Q: What does DFT-PBE give for Ba7CaPb8O24 [Pm-3m] (lattice parameters set to Ba7CaZr8O24 values)?
A: The calculated band gap is 0.00 eV.